DFT results

r2SCAN gives an O atom (bonded to 1 In and 2 Ga at 1.83 to 2.17 Å) in amorphous In-Ga-Zn oxide (In:Ga:Zn = 2:2:1) (defect-free, quenched sample 6) (remark: such values missed their lab check; a learned potential made the glass) a quadrupole coupling C_Q of ¹⁷O of 4.80 MHz and a field-gradient asymmetry η of 0.42.